## hydroxylated m-HfO2(-111) with 2.3 terminal OH, 2.3 bridging OH and 2.3 H2O per nm², C atom (bonded to 3 H and C; C-C 1.49 Å) of intact adsorbed acetylacetone (enol), coverage 0.76 per nm²
HSE06 ΔSCF on r2SCAN+rVV10 geometries results
remark: not checked against measurements; at best metastable, as a reacted form is lower
carbon 1s core-electron binding energy shift (ΔCEBE) relative to the C site bonded to 3 H and one C in gaseous H(acac), 1.50 Å from its non-hydrogen neighbor: -0.47 eV